Compound; Symmetry; Functional; Real part of the dielectric function at 633 nm; Imaginary dielectric function ε_2(633 nm)
tetragonal TiCu2Si2; I4/mmm; r²SCAN; 1.7; 25